First-principles data

- Au1 Hf1 Ir1 Pt1 (space group Pmmm, no. 47): DFT-LDA density of states N(E) averaged over approximately E_F ± 0.2 eV 0.104 states/eV per atom
- As1 C2 In1 V4 (space group P-6m2, no. 187): LDA (VWN) density of states N(E) averaged over approximately E_F ± 0.2 eV 0.658 states/eV per atom
- Hf1 Nb1 O4 (space group I-4m2, no. 119), at 4 GPa: HSE06 hybrid DFT density of states N(E) averaged over approximately E_F ± 0.2 eV 0.434 states/eV per atom
- Nb1 S2 Se2 W1 (space group P-6m2, no. 187): rVV10 density of states N(E) averaged over approximately E_F ± 0.2 eV 0.482 states/eV per atom, G_VRH 27.79 GPa, isotropic Young's modulus in the Voigt–Reuss–Hill (VRH) scheme 70.80 GPa, elastic stiffness constant C11 166.2 GPa, elastic stiffness constant C12 52.25 GPa, elastic stiffness constant C13 12.72 GPa
- diamond cubic Sn, -1% biaxial strain in the (110) plane: DFT-LDA density of states N(E) averaged over approximately E_F ± 0.2 eV 0.052 states/eV per atom, total energy per atom referenced to zero strain 1.771 meV per atom, average in-plane normal stress (+ tensile, − compressive) -0.866 GPa
- Ti4WRu3 (space group P4/mmm), on the lattice of Ti4WCo3: DFT-LDA (remark: doubtful) density of states N(E) averaged over approximately E_F ± 0.2 eV 0.573 states/eV per atom
- Nb3CoAl3Ga2 (space group P-62m): DFT (PBEsol) density of states N(E) averaged over approximately E_F ± 0.2 eV 0.934 states/eV per atom, DOS spin polarization near E_F -7.97 %, G_VRH 72.99 GPa, isotropic Young's modulus in the Voigt–Reuss–Hill (VRH) scheme 189.6 GPa, elastic stiffness constant C11 228.1 GPa, elastic stiffness constant C12 115.3 GPa
- Al1 Cu1 Ga1 Hf1 (space group Pmmm, no. 47): DFT-LDA density of states N(E) averaged over approximately E_F ± 0.2 eV 0.327 states/eV per atom, Fermi velocity averaged over the Fermi surface 6.438 10⁵ m/s